r2SCAN+rVV10 predicts that Li2Sn2Te3 in R-3m has a formation energy of -0.6 eV/atom.
r2SCAN+U predicts that TaV3O4(PO4)4 in P4, no. 75 has a formation energy of -2.5 eV/atom.
r2SCAN gives Sr2Pb in P-62m, no. 189 a formation energy of -0.7 eV/atom.
r2SCAN+rVV10 gives NbF4 in I4/mmm, no. 139 a formation energy of -3.3 eV/atom.
r2SCAN gives Os2GeSi in P21 a formation energy of -0.1 eV/atom.
r2SCAN predicts that CaMo6S8 in P-1 has a formation energy of -1.0 eV/atom.
r2SCAN+rVV10 gives AgAl3Sb2Te2 in Pmc21 a formation energy of -0.3 eV/atom.
r2SCANh predicts that NaTiOF3 in P21/c, no. 14 has a formation energy of -3.4 eV/atom.
PBEsol gives Li5Sc2Ti6C3 in R-3m, no. 166 a formation energy of -0.4 eV/atom.
r2SCAN+rVV10 predicts that MgB7 in Imma, no. 74 has a formation energy of -0.2 eV/atom.
r2SCAN gives AgCl in P63/mmc, no. 194 a formation energy of -0.6 eV/atom. Measurements on AgCl (Fm-3m) find a formation enthalpy of -127.1 kJ/mol (298 K).
r2SCAN predicts that Mg3GeN in Pm-3m, no. 221 has a formation energy of -0.5 eV/atom.
r2SCAN predicts that Na5Ca4V4O16F in I-4 has a formation energy of -2.9 eV/atom.
r2SCAN+D4 predicts that TaGaSi in Cmcm, no. 63 has a formation energy of -0.4 eV/atom.
r2SCAN predicts that TiRhPt6BeSi in Imm2, no. 44 has a formation energy of -0.8 eV/atom.
r2SCAN gives NaCaMgAlS4 in Pc, no. 7 a formation energy of -1.7 eV/atom.
r2SCAN gives zinc-blende MgS a formation energy of -1.6 eV/atom. Experimentally, MgS (rock salt, Fm-3m) has a formation enthalpy of -346 kJ/mol.
r2SCAN gives Pd3CuZn5 in P-31m, no. 162 a formation energy of -0.4 eV/atom.
r2SCAN gives Sc4Zr2Si3B3Se3 in P-62m, no. 189 a formation energy of -1.2 eV/atom.
r2SCAN predicts that Na3C4S in Immm, no. 71 has a formation energy of -0.4 eV/atom.
r2SCAN+U predicts that β'-Sm2Mo3O12 has a formation energy of -2.6 eV/atom. In experiments on it, the formation enthalpy is -4276 kJ/mol (orthorhombic).
r2SCAN gives La2CuGe3 in P-6m2, no. 187 a formation energy of -0.8 eV/atom.
r2SCAN predicts that Sr3MgSi2O8 in C2/c, no. 15 has a formation energy of -3.3 eV/atom. In experiments on Sr3MgSi2O8 (P21/c), the formation enthalpy is -1058.9 kcal/mol (298 K).
r2SCAN predicts that Tl8Cd3Zn9Te16 in P2, no. 3 has a formation energy of -0.5 eV/atom.
r2SCAN gives fluorite TiO2 in Fm-3m, no. 225 a formation energy of -3.0 eV/atom. In the lab, TiO2 (phase not stated) shows a formation enthalpy of -944.7 kJ/mol (298 K).
r2SCAN predicts that Ag2Ru3Te7 in Pmn21, no. 31 has a formation energy of -0.2 eV/atom.
r2SCAN predicts that NbAl5 in P6322, no. 182 has a formation energy of -0.2 eV/atom.
r2SCAN+U gives Cs2MoO3 in Cmcm, no. 63 a formation energy of -1.8 eV/atom.
r2SCAN predicts that MgTi2N3 in Immm, no. 71 has a formation energy of -1.7 eV/atom.
r2SCAN gives BaZnO2 in P3121, no. 152 a formation energy of -2.3 eV/atom.
r2SCAN predicts that Zn3GaAl4 in R3m, no. 160 has a formation energy of 0.0 eV/atom.
r2SCAN+rVV10 gives BeSiS3 in I-42d a formation energy of -0.9 eV/atom.